{"formula": "La₂Pt₄Al₃", "sg": "Cmce", "xc": "DFT-r2SCAN", "mean atoms-in-molecules (AIM) charge on La [e]": 1.55, "mean atoms-in-molecules (AIM) charge on Pt [e]": -2.10, "mean atoms-in-molecules (AIM) charge on Al [e]": 1.77}
{"formula": "Hf6PdIn2", "sg": "P-62m", "xc": "DFT-r2SCAN", "reflectance at 450 nm [%]": 51, "reflectance at 550 nm [%]": 52, "reflectance at 633 nm [%]": 51, "reflectance at 650 nm [%]": 51}